Calculations on a (11-20)-oriented SrCaNI surface in R-3m (7.7 Å thick film) with DFT-PBEsol yield a theoretical energy gap of 1.2 eV.
With DFT-PBEsol, we obtain for Co3CuS8 in R-3 a D(E) averaged from about 0.4 eV below to about 0.4 eV above EF of 0.569 states/eV per atom.
With DFT-PBEsol, we obtain for a (110)-oriented Ti2MoAu surface in Fm-3m (11.1 Å thick film) an electron work function of 4.5 eV.
With DFT-PBEsol, we obtain for a neutral Ge vacancy (3-fold site) in Ca3Pt2Rh2Ge4 in Immm (33-atom cell, from the pure elements) a formation enthalpy of 1.9 eV.
Calculations on a (111) film of WMo (film thickness ~7 Å) with DFT-r2SCAN yield a theoretical energy gap of 0.0 eV.
With MS-PBEl, we obtain for a Ge-for-In substitution in CuHg2InS4 in Pmn21 (1 of 4 replaced) (remark: doubtful: it includes the strain energy of another functional's geometry) a substitution energy of 1.5 eV.
With BLYP, we obtain for a Mo-for-Cr substitution (site 1 of 2) in Ag2Cr2O7 (silver(I) dichromate) in P-1 (1 of 8 replaced) (remark: doubtful: the cells may differ in a second way, such as a distortion that only some of them made, so their differences needn't come from the stated change) a theoretical widest band gap in the vicinity of the Fermi level of 1.331 eV and a theoretical occupied-unoccupied gap of 1.331 eV.
With DFT-HSE06, we obtain for a (110)-oriented Rh8Al surface in I4/mmm (22.7 Å thick film) a D(E) averaged from about 0.2 eV below to about 0.2 eV above EF of 1.015 states/eV per atom.
With DFT-r2SCAN, we obtain for a Zr-for-Hf substitution (site 2 of 4) in Hf4S3Se4Te in P3m1 (6.25% Zr-doped) (remark: doubtful: the k-mesh, or the interpolation on it, may be too coarse) a D(E) averaged from about 0.4 eV below to about 0.4 eV above EF of 0.148 states/eV per atom.
With r2SCAN+SOC, we obtain for a neutral missing W atom in WMoIrRh in Pmmm (32-atom simulation cell, with respect to the elemental phases) a formation enthalpy of 3.0 eV.
With DFT-r2SCAN, we obtain for Sc3Ni2Ga in P4/mmm a unit cell dimension a of 3.181 Å, a c-axis lattice parameter of 9.855 Å, a density of 5.362 g/cm^3, a nearest-neighbor distance averaged over all atoms of 2.749 Å and a shortest interatomic distance d_min of 2.710 Å.
Calculations on FeTi2O5 in P-1 with BEEF-vdW yield a maximum atom-resolved spin moment of 3.548 Bohr magnetons.
Calculations on Zr5Zn in P4/mmm with DFT-r2SCAN yield a unit cell dimension a of 3.236 Å, a c-axis lattice parameter of 12.49 Å, a density of 6.617 g/cm^3, a nearest-neighbor distance averaged over all atoms of 3.048 Å and a shortest interatomic distance d_min of 2.908 Å.
Calculations on VMnS4 in P-1 with BEEF-vdW yield a net magnetic moment μ of 0.7 μB per atom.
With DFT-r2SCAN, we obtain for a neutral Ni vacancy in Sc4NiCu3 in P4/mmm (32-atom cell) a D(E) averaged from about 0.4 eV below to about 0.4 eV above EF of 0.705 states/eV per atom.
With DFT (LDA), we obtain for NaMg2AlSe4 in I-42m a conduction-band effective mass of 0.19 m_e.